Computed values

With r2SCAN+rVV10, we obtain for a Cr atom (bonded to 6 C) of intact adsorbed Cr(CO)6 on hydroxylated monoclinic HfO$_{2}$($\bar{1}$11) surface (2.3 terminal OH/nm², 2.3 bridging OH/nm²) (coverage 0.76 per nm²) (remark: a bond of the surface opens) a shortest bond length Cr-C of 1.84 Å, a longest bond length Cr-C of 2.07 Å and a height above the adsorbate-free surface's top heavy atom of 2.0 Å.